Computed values

Within r2SCAN on r2SCAN+rVV10 geometries, a surface Al atom (bonded to 3 N, and to Cl of the adsorbate; 1.7 Å below the adsorbate-free surface's top heavy atom; one of 2 alike) beside intact adsorbed ZrCl4 on (0001)-oriented AlN with three-quarters of a monolayer of fluorine atoms, referenced to the topmost aluminum layer (surface coverage 1.00 nm⁻²) (remark: the slab has an unscreened polarization field; a bond of the surface opens) is found to have a Bader charge on Al in the ground state of 2.39 e and a QTAIM charge of Al in the presence of the core hole, including the hole's charge of 2.62 e.
An Al atom (bonded to 4 O at 1.70 to 1.82 Å; 5.2 Å into the amorphous Al2O3 from the electrode's outer plane) in a stack of a-Al2O3 with Mo(110) top and bottom electrodes was studied in r²SCAN (remark: one small model of the interface; the stack has a lower, rebuilt form), where its Bader charge on Al in the ground state equals 2.58 e and its number of extra electrons on the core-ionised atom in bands within approximately 1 eV of the Fermi level equals 0.01.